Simulation summary

alpha-silicon nitride (space group P31c), point defect Ag_Si, on the 6c site with 4 N neighbours at a mean 1.74 Å; hybrid DFT (HSE06); d_NN(Ag–N) at q = +1 1.94 Å; magnitude of the Ag displacement from its lattice site for defect charge +1 0.25 Å; d_NN(Ag–N) at q = 0 1.96 Å; magnitude of the Ag displacement from its lattice site for defect charge 0 0.30 Å; d_NN(Ag–N) at q = -1 1.96 Å; magnitude of the Ag displacement from its lattice site for defect charge -1 0.24 Å